Li2CaGa (#225) was studied in GGA-PBEsol, where its volume equals 19 Å^3/atom. Li10Hf2MoN8 (P21/m) was studied in r²SCAN, where its high-frequency dielectric constant ε∞ (r2SCAN) equals 5.56. Within r²SCAN, Ca(N3)Cl (P21/m) is found to have a volume of 15 Å^3/atom. CaHgCl4 (#2) was studied in r2SCAN+rVV10, where its ρ_calc equals 3.93 g/cm^3, its energy above the lowest-energy combination of other phases equals 42 meV atom⁻¹ and its energy of cohesion equals 3.15 eV per atom.